Crystal	Symmetry	Case	Method	Remark	Formation energy [eV/atom]	observed
Ti2ZrMoC4	C2/m	-	r2SCAN+D3(BJ)	-	-0.8	-
Rb4HClBr2	P2/m	-	r²SCAN	-	-1.6	-
DyFe3B2	P6/mmm	-	PET-OMat-S (machine-learned potential)	-	-0.4	-
Ga2AuAgS8	P-1, triclinic	-	PBEsol	-	-0.2	-
Ga2ZnCoSr	P4/mmm, tetragonal	-	PBEsol	-	-0.3	-
ordered Cd0.25Mg0.75O	R-3m, rhombohedral	-	PBEsol	-	-2.3	-
AgGe2P3	Cc, monoclinic	-	optB88-vdW	doubtful: it includes the strain energy of another functional's geometry	0.0	-
WMo3S4Se2Te2	P3m1	P3m1 order with 4% unlike pairs	LDA	doubtful: it includes the strain energy of another functional's geometry	-0.8	-
AlFe2Cr	P4/mmm, tetragonal	-	TPSS	doubtful: it includes the strain energy of another functional's geometry	-0.1	-
ordered GeSe0.5Te0.5	Pmn21, orthorhombic	-	MACE-MPA-0 (machine-learned potential)	doubtful: it includes the strain energy of another functional's geometry	-0.1	-
Cd2Os2LaC	P4/mmm, tetragonal	-	r²SCAN	-	0.1	-
CsGeH	P21/m, monoclinic	-	r²SCAN	-	-0.2	-
Rh6V7	R-3m, rhombohedral	-	r²SCAN	doubtful	-0.2	-
GaBi2Zr3	Cmcm, orthorhombic	-	PBEsol	-	-0.4	-
AlPdSr2	R3m, rhombohedral	-	MS2	doubtful: it includes the strain energy of another functional's geometry	-0.4	-
Zr4MgN5	Immm, orthorhombic	-	rev-vdW-DF2	doubtful: it includes the strain energy of another functional's geometry	-1.8	-
CoFePCl	Pmm2, orthorhombic	-	PET-OMat-S (machine-learned potential)	doubtful: it includes the strain energy of another functional's geometry	-0.2	-
TiZr2TaN2	Amm2, orthorhombic	-	WC	-	-1.3	-
HgAg2SiSeTe3	Cm, monoclinic	Cm-ordered, unlike-pair fraction 50%	TPSS	doubtful: it includes the strain energy of another functional's geometry	0.0	-
plutonium(III) bromide (PuBr3)	P63/m, hexagonal	-	PBEsol	-	-1.7	PuBr3 (Cmcm): formation enthalpy -187.2 kcal/mol (298 K)
Nb6PdPt	Pm-3	-	MACE-MPA-0 (machine-learned potential)	-	-0.3	-
ordered Sn2.5Ge0.5N4	R-3m, rhombohedral	-	PBEsol	-	0.1	-
IrFeMoGe	R3m, rhombohedral	-	PET-OMat-S (machine-learned potential)	-	0.0	-
HfGe2SSe5	Cm	-	r2SCAN+D3(BJ)	-	-0.6	-